Simulation summary

Within DFT-HSE06, a (001)-oriented orthorhombic Mg$_5$TiIr$_6$ surface (Immm, No. 71) (19.5-Å-thick slab) is found to have a work function of 4.13 eV.

The (11-20) surface of V4AgGaC2 (P-6m2) (7.2 Å film) was studied in DFT-PBEsol, where its work function equals 3.84 eV.

a (010)-oriented monoclinic CoPdNi$_3$ surface (Cm, No. 8) (6.4-Å-thick slab) was studied in DFT-r2SCAN, where its work function equals 4.41 eV.

Within BLYP, a (100)-oriented tetragonal LaRuCoB$_2$ surface (I$\bar{4}$m2, No. 119) (11.3-Å-thick slab) is found to have a work function of 3.76 eV.

Within DFT-r2SCAN, a (100)-oriented tetragonal MgLaCu$_2$Al surface (I$\bar{4}$m2, No. 119) (6.2-Å-thick slab) is found to have a work function of 3.46 eV.

Within DFT-r2SCAN, a (0001)-oriented trigonal MnPt$_2$Ni$_9$ surface (P$\bar{3}$m1, No. 164) (18.6-Å-thick slab) is found to have a work function of 4.91 eV.

Within DFT-PBEsol, a (110)-oriented tetragonal RhCo$_4$ surface (I4/mmm, No. 139) (3.6-Å-thick slab) is found to have a work function of 4.82 eV.

a (100)-oriented orthorhombic PdAu$_2$Al$_6$ surface (Immm, No. 71) (6.3-Å-thick slab) was studied in DFT-HSE06, where its work function equals 4.60 eV.

a (110)-oriented cubic MgScZnIn surface (F$\bar{4}$3m, No. 216) (16.8-Å-thick slab) was studied in HISS, where its work function equals 4.22 eV.

A (0001) thin film of Fe$_2$Co$_2$Ge (thickness ≈ 12 Å, indices referred to the ordered cell, Mn substituted for the outermost Fe) was studied in DFT-PBEsol, where its work function equals 4.01 eV.

Within DFT-PBEsol, a (100)-oriented monoclinic NbCrTe$_5$ surface (P2$_1$/m, No. 11) (8.8-Å-thick slab) is found to have a work function of 4.86 eV.

The (110) surface of Sc5Bi4Te (I4/m) (13.2 Å film) was studied in HISS, where its work function equals 3.72 eV.

Within DFT-HSE06, a (001)-oriented tetragonal MgYGe surface (I4/mmm, No. 139) (15.1-Å-thick slab) is found to have a work function of 2.98 eV.

Within DFT-HSE06, the (100) surface of Mo3Al8 (C2/m) (4.5 Å film) is found to have a work function of 3.95 eV.

Within rVV10, a freestanding sheet of monoclinic TaWO$_4$ (Cm, No. 8) (2 monolayers) is found to have a work function of 7.29 eV.

Within DFT-r2SCAN, a (110)-oriented tetragonal Ti$_2$TaMo$_3$ surface (P4mm, No. 99) (8.9-Å-thick slab) is found to have a work function of 4.59 eV.

a (100)-oriented monoclinic BaIrCu surface (C2/m, No. 12) (21.2-Å-thick slab) was studied in DFT-PBEsol, where its work function equals 2.54 eV.

a (001)-oriented tetragonal Au$_2$Cu surface (I4/mmm, No. 139) (21.9-Å-thick slab) was studied in DFT-PBEsol, where its work function equals 5.07 eV.

a (100)-oriented tetragonal BaAg$_2$Zn$_2$ surface (I4/mmm, No. 139) (4.7-Å-thick slab) was studied in WC, where its work function equals 2.89 eV.

Within DFT-r2SCAN, a (11$\bar{2}$0)-oriented trigonal Zn$_2$InSb$_2$ surface (P$\bar{3}$m1, No. 164) (4.3-Å-thick slab) (remark: doubtful) is found to have a work function of 4.70 eV.

Within DFT-PBEsol, a (010)-oriented orthorhombic SrLa$_5$Au$_6$ surface (Cmmm, No. 65) (7.9-Å-thick slab) is found to have a work function of 2.95 eV.

Within DFT-PBEsol, a (110)-oriented tetragonal Mg$_2$ScZn surface (P4mm, No. 99) (8.9-Å-thick slab) is found to have a work function of 3.66 eV.

a (100)-oriented tetragonal UPS surface (P4/nmm, No. 129) (14.8-Å-thick slab) was studied in DFT-PBEsol, where its work function equals 3.69 eV.

a (010)-oriented monoclinic La$_2$NiAu$_2$ surface (C2/m, No. 12) (4.0-Å-thick slab) was studied in DFT-HSE06, where its work function equals 2.50 eV.